Ba$_{2}$Sc$_{2}$O$_{5}$ (space group P4/mmm), at 20 GPa
functional: PET-MAD-S 1.6 (machine-learned potential)
shear modulus (Hill average): 71.55 GPa
Young's modulus (Hill average): 190.8 GPa
elastic constant C11: 300.2 GPa
elastic constant C12: 205.0 GPa
elastic constant C13: 129.3 GPa
elastic constant C33: 232.2 GPa

LaMnCoP$_{2}$ (space group F222)
functional: DFT (PBEsol)
density: 6.759 g/cm³
mean distance to the nearest neighbour: 2.372 Å
lattice constant a: 5.350 Å
lattice constant b: 10.82 Å
lattice constant c: 16.03 Å
mean distance from the Co site to its 4 nearest neighbours: 2.199 Å

SnMoS$_{4}$, freestanding sheet, +0.8% biaxial strain in its plane
functional: DFT (r2SCAN)
mean distance to the nearest neighbour: 2.447 Å
height between the outermost atoms: 3.152 Å
shortest distance from Sn to its first shell of neighbours: 2.594 Å
longest distance from Sn to its first shell of neighbours: 2.737 Å

Cs$_{2}$GeCl$_{5}$Br (space group I4mm), -1.5% uniaxial strain along [001]
functional: DFT (PBEsol)
calculated band gap: 1.65 eV

C4H10N4Se2 (space group P21/c)
functional: HSE06+D3
calculated band gap: 3.66 eV

CuAlF$_{5}$ (space group Immm)
functional: DFT (r2SCAN)
largest spin moment on one atom: 0.824 μB
median energy of the optical transitions: 14.74 eV

Sc$_{10}$Sb$_{3}$As$_{5}$Te$_{2}$ (space group Amm2)
functional: DFT (PBEsol)
energy of formation: -1.22 eV per atom

Mg$_{3}$ZnAl$_{2}$P$_{2}$N$_{8}$ (space group P1)
functional: hybrid DFT (HSE06)
remark: doubtful
hole mass (harmonic mean over directions): 1.303 m_e

ScLiAlSn (space group Pmmm), on the lattice of ScAgAlSn
functional: DFT (PBEsol)
density of states within about 0.2 eV of the Fermi level: 0.323 states/eV per atom
mean Fermi velocity: 6.395 10⁵ m/s
shear modulus (Hill average): 49.48 GPa
Young's modulus (Hill average): 117.2 GPa
Poisson's ratio (Hill average): 0.184
longitudinal speed of sound in a polycrystal: 5.429 km/s

Hg$_{6}$TeSe$_{5}$ (space group P1), on the lattice of Cd6TeSe5
functional: hybrid DFT (HSE06)
calculated band gap: 0.92 eV

TiWS$_{2}$Se$_{2}$ (space group P$\bar{3}$m1), -0.5% biaxial strain in the (0001) plane
functional: rVV10
density of states within about 0.4 eV of the Fermi level: 0.302 states/eV per atom
energy relative to the unstrained cell: 0.658 meV/atom
mean in-plane stress, positive in tension: -1.040 GPa

Mg$_{5}$Pd$_{4}$Pt (space group P4/mmm), +3.38% shear strain between [100] and [001]
functional: hybrid DFT (HSE06)
remark: doubtful
density of states within about 0.2 eV of the Fermi level: 0.229 states/eV per atom

Sc$_{3}$AlO (space group Pm$\bar{3}$m), -1.5% biaxial strain in the (111) plane
functional: DFT (PBEsol)
density of states within about 0.2 eV of the Fermi level: 0.613 states/eV per atom
energy relative to the unstrained cell: 5.713 meV/atom
mean in-plane stress, positive in tension: -3.686 GPa

Y$_{2}$Nb$_{3}$VGe$_{4}$ (space group C222)
functional: DFT (PBEsol)
calculated band gap: 0.00 eV

zinc-blende AlAs (space group F-43m), -3% biaxial strain in the (001) plane, other dimensions held
functional: GFN1-xTB (tight binding)
energy relative to the unstrained cell: 19.74 meV/atom
mean in-plane stress, positive in tension: -5.226 GPa

TaV$_{5}$Rh$_{2}$ (space group P$\bar{4}$m2), +2% biaxial strain in the (001) plane
functional: DFT (r2SCAN)
lattice constant a: 4.903 Å
lattice constant c: 4.817 Å
density: 9.197 g/cm³
mean distance to the nearest neighbour: 2.485 Å
shortest distance from Rh to its first shell of neighbours: 2.680 Å
longest distance from Rh to its first shell of neighbours: 2.739 Å

Pd6NiBi (space group P4/mmm), -1% uniaxial strain along [001]
functional: DFT-LDA
net moment: 0.10 μB per atom

RaSrBiSbO$_{6}$ (space group F$\bar{4}$3m)
functional: MS-PBEl
hole mass (harmonic mean over directions): 0.618 m_e

Cs$_{2}$SeCl$_{2}$Br$_{4}$ (space group I4/mmm)
functional: r²SCAN+D4
volume: 33.4 Å³ per atom

Cr$_{3}$Rh$_{13}$ (space group Amm2), at 16 GPa
functional: WC
net moment: 0.15 μB per atom

Ga$_{5}$InP$_{4}$Sb$_{2}$ (space group Pmm2)
functional: hybrid DFT (HSE06)
calculated smallest direct gap: 1.019 eV

WVSiGe$_{3}$ (space group C2)
functional: PET-OMat-S (machine-learned potential)
energy of formation: -0.07 eV per atom

RbKHgTe (space group F$\bar{4}$3m)
functional: PET-MAD-S 1.6 (machine-learned potential)
volume: 37.8 Å³ per atom

V4O9 (space group Pnma), +1% uniaxial strain along [010]
functional: DFT (PBEsol)
density of states within about 0.4 eV of the Fermi level: 0.322 states/eV per atom
spin polarisation near the Fermi level: 51.87 %
largest spin moment on one atom: 0.769 μB
energy relative to the unstrained cell: 0.914 meV/atom
uniaxial stress, positive in tension: 2.529 GPa